Computed values

With r2SCAN meta-GGA, we obtain for Nd2Cu2Cd in Cmmm an E$_{form}$ of -0.28 eV/atom.